Computed values

Formula, Symmetry, Method, Hole mass (along a) [m_e], Hole mass (along c) [m_e]
CsK₂Sn₂Br₇, "Imm2, No. 44", r2SCAN+rVV10, 0.22, 0.94